Computed values

crystal  space group  functional  elastic stiffness c44 [GPa]  Poisson's ratio (Voigt–Reuss–Hill average)  longitudinal sound velocity vl (polycrystalline) [km s⁻¹]  shear sound speed (polycrystalline) [km s⁻¹]  ΘD (elastic) [K]
Ca₂Zn₃Al  #194  PET-MAD-S 1.6 (machine-learned potential)  37.80  0.205  4.910  2.990  362.8